Computed values

Compound; Symmetry; Case; Method; Result
Ta2TiSi2; No. 127; -; r2SCAN+rVV10; average DOS within approximately ±0.2 eV of the Fermi level 0.248 states/eV per atom
Co2ZrLaSi2; No. 164; -3% biaxial strain in the (0001) plane, other dimensions held; LDA; average DOS within approximately ±0.2 eV of the Fermi level 0.865 states/eV per atom
AuZr2Mg; No. 99; -; r2SCAN; "average DOS within approximately ±0.2 eV of the Fermi level 0.455 states/eV per atom; mean Fermi velocity ⟨v_F⟩ 4.630 10⁵ m/s; orientationally averaged unscreened plasma frequency 3.978 eV; free-carrier plasma energy in the ab plane 4.022 eV; unscreened plasma frequency along c 3.887 eV; direction-averaged resistivity scaling figure of merit (ρ_0λ) 19.16 10⁻¹⁶ Ω m²"
Ca2IrNi; R3m; on the lattice of Sr2IrNi; vdW-DF2; "average DOS within approximately ±0.2 eV of the Fermi level 0.954 states/eV per atom; mean Fermi velocity ⟨v_F⟩ 2.223 10⁵ m/s"
GaCu2Rh; No. 123; -; r2SCAN-L; "average DOS within approximately ±0.2 eV of the Fermi level 0.226 states/eV per atom; mean Fermi velocity ⟨v_F⟩ 6.594 10⁵ m/s"
IrLaSiO; No. 129; -; r2SCAN; average DOS within approximately ±0.2 eV of the Fermi level 0.145 states/eV per atom
InCu2Mg3; No. 123; -; r2SCAN; average DOS within approximately ±0.2 eV of the Fermi level 0.311 states/eV per atom
ScRhCuSi; F-43m; on the lattice of ScRhCuAl; PBEsol; "average DOS within approximately ±0.2 eV of the Fermi level 0.537 states/eV per atom; mean Fermi velocity ⟨v_F⟩ 4.323 10⁵ m/s; orientationally averaged unscreened plasma frequency 4.353 eV; direction-averaged resistivity scaling figure of merit (ρ_0λ) 11.88 10⁻¹⁶ Ω m²"